With r2SCAN+rVV10, we obtain for a surface O atom (bonded to 5 Al; 4.4 Å below the adsorbate-free surface's top heavy atom; one of 3 alike) beside reacted SiH2I2 (split into SiH (on O), H (on Al) and 2 × I (on Al)) on clean α-Al2O3(0001) (areal coverage of 0.73 per square nanometer) (remark: other products may be lower) a d_min(O–Al) of 1.95 Å and a maximum O–Al bond length of 2.11 Å.